First-principles data

[HLE17] rhombohedral Cl6 In2 Zr1 (space group R-3, rhombohedral): directional harmonic mean hole mass ⟨1/mh*⟩⁻¹ = 1.153 m_e